inverse Heusler Mn2CoAl by BLYP (remark: doubtful) => largest spin moment on one atom 2.341 μB
Co2Ga2Sn [#164] by PBEsol => density of states within about 0.2 eV of the Fermi level 0.727 states/eV per atom
Fr2WOCl5 [#107] by MN15-L => density of states within about 0.4 eV of the Fermi level 0.296 states/eV per atom
Pd9CuIn2 [#123], In_Pd[0] (site 1 of 4), 24-atom cell by r2SCAN => density of states within about 0.4 eV of the Fermi level 0.684 states/eV per atom
LiAuS2 [C2/m], (100) surface, 13.4 Å film by HSE06 (remark: doubtful: two programs disagree under PBEsol) => calculated band gap 1.16 eV
Ti4CrGa3 [#139] by r2SCAN => calculated band gap 0.00 eV
Ca2Pd2In3 [C2/m], (001) surface, 13.6 Å film by r2SCAN => surface energy 1.08 J/m2
NbMoSe4 [#51] by optB88-vdW => formation energy -0.80 eV/atom
TiAgAl2 [#99], V_Ag[0], 32-atom cell by HISS => density of states within about 0.4 eV of the Fermi level 0.406 states/eV per atom
Rb2PbGe2Se4 [#12] by r2SCAN => electron effective mass 0.32 m_e
ZrTiCu2Si4 [P4mm], neutral Cu-on-Zr antisite, 32-atom cell, from the pure elements by r²SCAN+rVV10+SOC (remark: doubtful: it includes the strain energy of another functional's geometry) => formation energy 4.07 eV
ordered W0.5Mo0.5Se0.5Te1.5 [#156], Bi_Mo (site 1 of 2), 1 in 6 by SevenNet-l3i5 (machine-learned potential) (remark: doubtful: it includes the strain energy of another functional's geometry) => substitution energy 2.60 eV
ordered NiGe0.5Si0.5 [#11], (001) face, 5.7 Å film by PBEsol => surface energy 1.60 J/m2
chalcopyrite CdGeAs2 [I-42d], W substituting for Ge, 1 in 8 by PBEsol (remark: doubtful: the moment doesn't fit the electron count, so bands are partly filled on this k-mesh) => net spin moment of the cell 1.185 μB, largest spin moment on one atom 0.527 μB
RbKAuP [#40], As_P, 1 in 8 by r2SCAN => substitution energy -0.12 eV
Mo2CrRuN4 [#156], (11-20) face, 5.6 Å film by PBEsol => calculated band gap 0.00 eV
TiPtAu [#107], (110) face, 9.4 Å film by HSE06 (remark: doubtful: it includes the strain energy of another functional's geometry) => surface energy 1.60 J/m2
Ti6RuCo3Cu2 [P4mm] by r2SCAN (remark: doubtful) => density of states within about 0.4 eV of the Fermi level 0.724 states/eV per atom, spin polarisation near the Fermi level 22.38 %, largest spin moment on one atom 1.509 μB
ordered Mg0.75Cd0.25Se [#215], Sb_Se, 1 in 16 by r²SCAN-L (remark: doubtful: it includes the strain energy of another functional's geometry) => substitution energy 2.98 eV
Mg3Cu2Zn2P4 [#164], S_P (3-fold site), 1 in 12 by HSE06 => density of states within about 0.4 eV of the Fermi level 0.139 states/eV per atom
ordered Mg0.4Cd0.6S [#160], V_S[0] (site 5 of 5), 30-atom cell by HSE06 => calculated widest gap near the Fermi level 2.200 eV, calculated gap between filled and empty levels 2.200 eV
Mg8YAg4 [#12], Mg_Ag[0], 26-atom cell by r2SCAN => density of states within about 0.4 eV of the Fermi level 0.466 states/eV per atom
Cu2SiTe3 [Cc], (010) surface, 12.5 Å film by mBEEF => ionization potential 5.22 eV
spinel Mg2VO4, In_Mg, 1 in 8 by PBEsol => lattice constant a 8.410 Å, mean distance from the doped site to its 6 nearest neighbours 2.154 Å, change in volume per atom 2.992 %